According to SevenNet-0 (machine-learned potential), monoclinic ScInSi2O7 (space group C2) has a formation enthalpy of -2.7 eV per atom.
At the DFT-PBEsol level, tetragonal hafnium tungsten telluride HfWTe8 (space group P422) (remark: doubtful: it includes the strain energy of another functional's geometry) shows a formation enthalpy of -0.2 eV per atom.